Calculated properties

crystal; space group; system; method; remark; result
monoclinic IrAg2Zn5; C2/m; -; vdW-DF3-opt1; -; average DOS within approximately ±0.4 eV of the Fermi level 0.291 states/eV per atom
1T-NbSe2; P-3m1; -; vdW-DF; -; average DOS within approximately ±0.4 eV of the Fermi level 0.560 states/eV per atom
tetragonal V3B2; P4/mbm; Au on the vanadium site (12-fold site), substituted fraction x = 1/18; HISS; -; average DOS within approximately ±0.4 eV of the Fermi level 0.272 states/eV per atom
tetragonal LaCrFeP2; I-4m2; -; PBEsol; -; "average DOS within approximately ±0.4 eV of the Fermi level 0.775 states/eV per atom; spin polarisation near the Fermi level -13.98 %; max. atomic spin moment m_s 1.438 μ_B"
Ni2ZnAl2; P4/mbm; -; HSE06; -; average DOS within approximately ±0.4 eV of the Fermi level 0.174 states/eV per atom
XA-type Fe2CoSi; -; Ni on the Co site, substituted fraction x = 1/8; LDA; -; "average DOS within approximately ±0.4 eV of the Fermi level 0.785 states/eV per atom; spin polarisation near the Fermi level -19.72 %; net spin magnetisation per cell 37.87 μ_B; max. atomic spin moment m_s 2.498 μ_B"
1T-NbS2; -; -; r2SCAN-L; -; average DOS within approximately ±0.4 eV of the Fermi level 0.546 states/eV per atom
orthorhombic Ir5Rh3; Cmmm; -; r2SCAN; -; average DOS within approximately ±0.4 eV of the Fermi level 1.050 states/eV per atom
BaCoSi2; Pmmn; -; optB88-vdW; -; average DOS within approximately ±0.4 eV of the Fermi level 0.541 states/eV per atom
rhombohedral IrNiGe2Si2; R-3m; neutral Ir vacancy, periodic cell with 24 atoms; LDA; -; average DOS within approximately ±0.4 eV of the Fermi level 0.348 states/eV per atom
Sc2NiAl8; P4/mmm; Ti substituting for Sc, 1 in 8; r2SCAN+SOC; -; average DOS within approximately ±0.4 eV of the Fermi level 0.312 states/eV per atom
orthorhombic Pd2Sn; Pnma; Pt on the Sn site, substituted fraction x = 1/8; HSE06; doubtful: the average over energy may be far from the value at the Fermi level itself, and can even change the other way; average DOS within approximately ±0.4 eV of the Fermi level 0.276 states/eV per atom
rock-salt ScN; -; Pb on the Sc site, substituted fraction x = 1/16; LDA; -; average DOS within approximately ±0.4 eV of the Fermi level 0.131 states/eV per atom
tetragonal Y5Ag2In; I4/mcm; Hg on the In site, substituted fraction x = 1/4; r2SCAN; -; average DOS within approximately ±0.4 eV of the Fermi level 1.124 states/eV per atom
trigonal CoAl11; P-3m1; neutral Al vacancy (site 4 of 6), periodic cell with 48 atoms; MS0; doubtful: the cells may be in different spin or electronic states, so their differences needn't come from the stated change; "average DOS within approximately ±0.4 eV of the Fermi level 0.399 states/eV per atom; spin polarisation near the Fermi level -7.25 %; max. atomic spin moment m_s 1.337 μ_B"
tetragonal Y4ScS4; I4/m; -; BEEF-vdW; -; average DOS within approximately ±0.4 eV of the Fermi level 0.595 states/eV per atom
tetragonal Pd4Ag5; I4/mmm; -; r2SCAN+SOC; doubtful; average DOS within approximately ±0.4 eV of the Fermi level 0.503 states/eV per atom
hexagonal IrCo6Ni; P-6m2; neutral H interstitial defect, periodic cell with 24 atoms; PBEsol; -; "average DOS within approximately ±0.4 eV of the Fermi level 1.053 states/eV per atom; spin polarisation near the Fermi level -24.83 %; net spin magnetisation per cell 31.04 μ_B; max. atomic spin moment m_s 1.633 μ_B"
Sc3Ni4P4; C2/m; -; r2SCAN; -; average DOS within approximately ±0.4 eV of the Fermi level 0.351 states/eV per atom
triclinic Ir2Pt2Cu3; P-1; -; PBEsol; -; average DOS within approximately ±0.4 eV of the Fermi level 0.890 states/eV per atom
InSnSe3; P-1; -; HISS; doubtful: the average over energy may be far from the value at the Fermi level itself, and can even change the other way; average DOS within approximately ±0.4 eV of the Fermi level 0.161 states/eV per atom
cubic Sr6AlInO2; Fm-3m; -; HSEsol; doubtful: the cells may be in different spin or electronic states, so their differences needn't come from the stated change; average DOS within approximately ±0.4 eV of the Fermi level 0.553 states/eV per atom
In4Sn5; I4/mmm; -; vdW-DF-cx; doubtful; average DOS within approximately ±0.4 eV of the Fermi level 0.450 states/eV per atom
GdSnO; P4/nmm; N substituting for O, 1 in 8; HISS; -; "average DOS within approximately ±0.4 eV of the Fermi level 0.209 states/eV per atom; spin polarisation near the Fermi level 4.51 %; net spin magnetisation per cell 55.89 μ_B; max. atomic spin moment m_s 6.926 μ_B"